At the HISS level, Au2Cu (space group C2/m, No. 12) shows an electronic DOS in a window of about ±0.4 eV centered on the Fermi energy of 0.229 states/eV per atom.
At the HSE06 level, Nb2Ni4Al3Ge3 (space group I4/mmm, No. 139) (at p = 10 GPa) shows an electronic DOS in a window of about ±0.4 eV centered on the Fermi energy of 0.210 states/eV per atom.
At the HSE06 level, TiMoCN (space group P31m, No. 157) (at the lattice parameters of HfMoCN) shows an electronic DOS in a window of about ±0.4 eV centered on the Fermi energy of 0.378 states/eV per atom.
According to PBEsol, HfSi2GeS8 (space group Cmm2, No. 35) has an electronic DOS in a window of about ±0.4 eV centered on the Fermi energy of 0.235 states/eV per atom.
At the r²SCAN+D3(BJ) level, Nb4TeSe (space group Imma) shows an electronic DOS in a window of about ±0.4 eV centered on the Fermi energy of 0.560 states/eV per atom, a highest Gamma-point phonon wavenumber of the calculated cell of 261.7 1/cm and a ΔE_mix vs. P4/nmm Nb2Se and P4/nmm Nb2Te of 1.049 meV atom⁻¹.
According to MS-PBEl, TaNbCr4 (space group I-4m2, No. 119) has an electronic DOS in a window of about ±0.4 eV centered on the Fermi energy of 0.997 states/eV per atom and a ΔE_mix vs. Fd-3m TaCr2 and Fd-3m NbCr2 of -0.254 meV atom⁻¹.
At the PBEsol level, La4NiPt3Si4 (space group C2, No. 5) (at p = 0.5 GPa) shows an electronic DOS in a window of about ±0.4 eV centered on the Fermi energy of 0.703 states/eV per atom.
At the WC level, Rh3Pt6ZnCd2 (space group C2/m, No. 12) shows an electronic DOS in a window of about ±0.4 eV centered on the Fermi energy of 0.819 states/eV per atom.
According to mBEEF, CuFeS2 (space group C2) has an electronic DOS in a window of about ±0.4 eV centered on the Fermi energy of 0.740 states/eV per atom.
According to HSE06, CrNb2CN2 (space group Immm) (+1.5% biaxial strain in the (010) plane) has an electronic DOS in a window of about ±0.4 eV centered on the Fermi energy of 0.300 states/eV per atom, a largest atomic spin magnetic moment of 2.589 μ_B and a mean in-plane stress σ_∥ (positive = tensile) of 9.164 GPa.
At the AM05 level, Hf2TiZr6Ag3 (space group Cmmm, No. 65) (+3% equibiaxial strain in (001), other strain components zero) shows an electronic DOS in a window of about ±0.4 eV centered on the Fermi energy of 0.975 states/eV per atom.
At the SCAN level, Nb3V2Zn (space group Cmmm, No. 65) shows an electronic DOS in a window of about ±0.4 eV centered on the Fermi energy of 1.156 states/eV per atom.
At the LDA level, CaTaO3 (space group P4/mbm) shows an electronic DOS in a window of about ±0.4 eV centered on the Fermi energy of 0.245 states/eV per atom, a Voigt–Reuss–Hill shear modulus of 83.77 GPa, an isotropic Young's modulus in the Voigt–Reuss–Hill (VRH) scheme of 219.9 GPa, an elastic constant C11 of 256.8 GPa, an elastic constant C12 of 150.1 GPa and an elastic constant C13 of 124.2 GPa.
According to PBEsol, BaAlP2O8 (space group P-3m1, No. 164) has an electronic DOS in a window of about ±0.4 eV centered on the Fermi energy of 0.501 states/eV per atom.
At the r2SCAN level, Zr2Ti (space group I4/mmm) shows an electronic DOS in a window of about ±0.4 eV centered on the Fermi energy of 1.685 states/eV per atom, a direction-averaged Drude plasma frequency of 4.880 eV, a ħω_p,ab of 4.799 eV, a Drude plasma energy ħω_p along the c axis of 5.038 eV, a directionally averaged resistivity–mean free path product of 7.722 10⁻¹⁶ Ω m² and an in-plane ρ_0 × λ (⊥ c) of 7.939 10⁻¹⁶ Ω m².
At the HSE06 level, VCo (space group Cmmm, No. 65) shows an electronic DOS in a window of about ±0.4 eV centered on the Fermi energy of 0.854 states/eV per atom and a highest Gamma-point phonon wavenumber of the calculated cell of 310.6 1/cm.